According to r2SCAN+rVV10, orthorhombic Sc<sub>7</sub>Si<sub>2</sub>Te<sub>2</sub> (Imm2) has a formation enthalpy of -0.9 eV per atom. According to r2SCAN+rVV10, monoclinic KNb<sub>5</sub>Te<sub>8</sub> (C2/m) has an intermediate principal plasma energy normalized to the largest of 0.62, a flat-surface solar absorptance of 57 %, a luminous transmittance in daylight (10 nm film) of 36 %, a −Re(ε)/Im(ε) at a wavelength of 633 nm of 0.00, a reflectance R at λ = 633 nm of 41 % and a polarization contrast in reflectance at 633 nm of 1 points. According to r2SCAN+rVV10, the (021) surface of InSb-IV (Cmcm) has an electron work function of 4.4 eV. Experimentally, InSb (F-43m) has a work function of 4.62 eV. According to r2SCAN+rVV10, orthorhombic AgGaMg<sub>2</sub>Te<sub>4</sub> (Pmn2<sub>1</sub>) has a net magnetic moment μ of 0.0 μB/atom. According to r2SCAN meta-GGA, Ba3Al3N5 (P-1) has a shear modulus μ of 47 GPa and an elastic modulus of 121 GPa. According to perturbation theory (r2SCAN), tetragonal As<sub>4</sub>CdMgSi<sub>2</sub> (I-4) has an ε<sub>∞</sub> used in AMSET of 9.9. According to Boltzmann equation in r2SCAN+U, tetragonal Co<sub>3</sub>Fe<sub>8</sub>O<sub>16</sub>Zn (P-4m2) (remark: without scattering by spins) has a ratio of maximum to minimum directional lattice thermal conductivity at room temperature from the Boltzmann transport equation with r2SCAN+U of 1.06, a r2SCAN+U BTE phonon thermal conductivity κ<sub>ph</sub> in the direction of poorest heat conduction at room temperature of 20.35 W/mK and an average lattice thermal conductivity at room temperature from the Boltzmann transport equation with r2SCAN+U of 20.77 W/mK. According to r2SCAN meta-GGA, the (103) surface of TiNb4Mo3 (P4/mmm) has an electron work function of 4.3 eV.